Simulation summary

formula; space group; system; method; remark; result; expt.
Cu₃Ag₃In₂; R3̄m; +1.5% biaxial strain in the (10-10) plane; DFT (r2SCAN); -; "lattice parameter c 13.93 Å; crystallographic density Dx 9.462 g cm⁻³; ⟨dNN⟩ 2.819 Å; minimum distance from Cu to its nearest neighbors 2.819 Å; longest center-to-vertex distance in the Cu coordination polyhedron 2.907 Å; perpendicular strain ε⊥ along the (101̄0) normal -2.432 %"; -
VHf₃S₄Te₄; P3m1; +2.4% shear strain between [11-20] and [0001]; hybrid DFT (HSE06); -; calculated bandgap 0.0 eV; -
3R-tungsten disulfide; R3m; +4.5% shear strain between [1-100] and [11-20]; MN15; -; calculated bandgap 3.1 eV; unstrained WS2 (3R, R3m): optical gap = 2.07 eV
InAl₆BN₈; P3m1; -; hybrid DFT (HSE06); -; volume per atom 10 Å3/atom; -
NbMoAl6; P4/mmm; -; DFT (LDA); doubtful: it includes the strain energy of another functional's geometry; E_form -0.4 eV/atom; -
face-centered cubic gold; -; -0.75% biaxial strain in the (111) plane; DFT-PBEsol; -; optical extinction coefficient at a wavelength of 193 nm 1.385; -
MoAu₂; Immm; -; r²SCAN+D3(BJ); -; E_form 0.4 eV/atom; -
CoRuNi₂; Pm; -; PET-OMat-S (machine-learned potential); -; volume per atom 12 Å3/atom; -
Ti₂AlC MAX phase; -; -3% uniaxial strain along [1-100], other dimensions held; DFT (LDA); -; calculated bandgap 0.0 eV; unstrained Ti2AlC (MAX phase, P63/mmc): band gap = 0 eV (a metal, no gap)
VMo₅ZrN₇; R3m; -; MACE-MPA-0 (machine-learned potential); -; E_form -0.4 eV/atom; -
CuGaClBr₃; P1; -; PBEsol+D3; -; electron effective mass m* 0.41 m0; -
LaFe₂Ge; P6₃/mmc; -; DFT-PBEsol; -; net magnetic moment μ 0.6 μB per atom; -
Ge₂H₇N₃O₂; P1̄; -; TASK; doubtful; direction-averaged hole mass mh (harmonic mean) 3.577 m0; -
Cs₂MgSi; Cmcm; -; hybrid DFT (HSE06); -; calculated bandgap 0.8 eV; -
Cd₂Zn₅S₇; R3m; -; MACE-MPA-0 (machine-learned potential); -; volume per atom 22 Å3/atom; -
BaSr₂Lu₂O₆; I4/mmm; -; hybrid DFT (HSE06); -; E_form -3.0 eV/atom; -
ordered Cd₀.₂₅Hg₀.₇₅S; R3m; -; DFT (r2SCAN); doubtful: the gap is so narrow that the bands may be crossed or inverted; calculated bandgap 0.1 eV; -
Ni₄S; P4̄2₁c; -; PBEsol+DMFT; -; calculated bandgap 0.0 eV; -
C₅H₅Cl₃Hf; P2₁/m; at 1.5 GPa; AM05; -; calculated bandgap 3.7 eV; -
Na₂PbGe₂Te₄; C2/m; -; DFT-PBEsol; -; E_form -0.4 eV/atom; -
CoNi; C2/m; -; hybrid DFT (HSE06); doubtful: it includes the strain energy of another functional's geometry; ΔE (vs. P4/nmm phase) -27.33 meV per atom; -
zinc hexafluorozirconate; R3̄m; on the lattice of CdZrF6; CHGNet 0.3.0 (machine-learned potential); -; bulk modulus B0 67 GPa; -
PdPt₃Se₈; R3̄; +2.4% biaxial strain in the (0001) plane, other dimensions held; DFT (r2SCAN); -; calculated bandgap 0.0 eV; -
TiMn₄In; F4̄3m; -; MS-B86bl; doubtful; "density of states within about 0.2 eV of the Fermi energy 0.683 states/eV per atom; spin polarization near the Fermi level -9.96 %; highest spin magnetic moment among all atomic sites 3.562 μB"; -
Cd₂HgSnTe₄; P1; -; DFT-PBEsol; -; calculated bandgap 0.4 eV; -
L1₂-ordered Pt₃Ag; -; +2.25% uniaxial strain along [111]; WC; -; "density of states within about 0.2 eV of the Fermi energy 0.954 states/eV per atom; mean Fermi velocity ⟨vF⟩ 4.035 10⁵ m/s"; -
C16H6N4O4; P21; at 4.5 GPa; r²SCAN+rVV10; -; calculated bandgap 1.2 eV; -
BiAlPAs; Cm; -; hybrid DFT (HSE06); -; calculated bandgap 0.5 eV; -
Nb₄Ru₅Pt; C2/m; -; hybrid DFT (HSE06); -; E_form -0.5 eV/atom; -
TlSe-type In₀.₅Ga₀.₅Se; I4/mcm; at 1 GPa; hybrid DFT (HSE06); -; volume per atom 25 Å3/atom; -
WNi₄Al₃; I4/mmm; -; PET-OMat-S (machine-learned potential); without LO-TO splitting; maximum zone-center phonon frequency (no LO-TO splitting) 349 cm-1; -
manganese hexafluorotitanate; P1̄; -; DFT (r2SCAN); doubtful; electron effective mass m* 5.16 m0; -